DFT results

| Formula | Symmetry | Case | Theory | Remark | Magnetization M [μB/atom] | expt. |
|---|---|---|---|---|---|---|
| cobalt(II) tellurite | Pnma | - | N12 | not the ground state | 0.6 | - |
| sanguite (potassium trichloridocuprate(II)) | - | (010) slab, 13.7 Å film | PBEsol+D3(BJ) | not the ground state | 0.0 | - |
| HfTi3Mn3Ir | Pmmm | - | HISS | doubtful: the cells may be in different spin or electronic states, so their differences needn't come from the stated change | 0.2 | - |
| Co7Cu | Imm2 | - | LDA | - | 1.4 | - |
| Ni3Cu(100) surface | Imm2 | 4.9 Å film | PBEsol | - | 0.5 | - |
| Sr4RuO6 | R-3c | - | HSE06 | - | 0.2 | - |
| MnIr2Al4 | - | (0001) film, about 13 Å thick (on the ordered crystal's own axes), with Ga for the outermost Al | HSE06 | - | 0.5 | - |
| Fe5Ge3 | Im-3m | - | PBEsol | - | 0.5 | Fe5Ge3 (B8_2, P63/mmc): saturation moment per atom 1 μB (0 K) |
| NbCr(110) surface | Pm-3m | 4.3 Å film | r²SCAN | - | 1.0 | - |
| VRuCoGa(110) surface | F-43m | 4.1 Å film | WC | - | 0.0 | - |
| RuFeRhGa | F-43m | - | r²SCAN | - | 1.0 | - |
| Rh5NiAl4(110) surface | P4/mmm | 4.2 Å film | HSE06 | - | 0.3 | - |
| Cr2Ga2Se3S3 | Cm | - | optB88-vdW | - | 0.6 | - |
| CoCuO3(11-20) surface | R-3 | 7.2 Å film | HSE06 | - | 0.3 | - |
| Ti3MoCo2 | - | thin (101)-oriented layer, about 9 Å thick ({310} on the underlying cubic axes), with Ru for the outermost Co | r²SCAN | - | 0.2 | - |
| MoFe4 | I4/m | - | PBEsol+SOC | - | 1.6 | - |